the Li5In4 (0001) surface (space group #164) (t_film = 8.8 Å) was studied in LDA, where its mean density of states in a window of roughly ±0.2 eV centred on E_F equals 0.280 states/eV per atom. the YSc4N5 (110) surface (space group #139) (t_film = 9.1 Å) was studied in PW91, where its mean density of states in a window of roughly ±0.2 eV centred on E_F equals 0.016 states/eV per atom. Hf2Ta3C5 (space group #71) was studied in PBEsol, where its mean density of states in a window of roughly ±0.2 eV centred on E_F equals 0.298 states/eV per atom, its Hill shear modulus equals 223.6 GPa and its Hill Young's modulus E_H equals 539.4 GPa. Within vdW-DF2, Ni2B (space group I4/mcm) is found to have a mean density of states in a window of roughly ±0.2 eV centred on E_F of 0.609 states/eV per atom. The (010) surface of Ni2GeSi (space group Pmc21) (5.6 Å film) was studied in r2SCAN, where its mean density of states in a window of roughly ±0.2 eV centred on E_F equals 0.616 states/eV per atom. Within WC, fcc La (space group Fm-3m) is found to have a mean density of states in a window of roughly ±0.2 eV centred on E_F of 1.929 states/eV per atom and a Fermi-surface average of v_F of 3.948 10⁵ m/s. Within PBE, the Nb3TiO8 (010) surface (space group #65) (t_film = 10.4 Å) is found to have a mean density of states in a window of roughly ±0.2 eV centred on E_F of 0.593 states/eV per atom. the anti-CdI2-type ditantalum carbide (10-10) surface (t_film = 13.4 Å) was studied in rev-vdW-DF2, where its mean density of states in a window of roughly ±0.2 eV centred on E_F equals 0.638 states/eV per atom.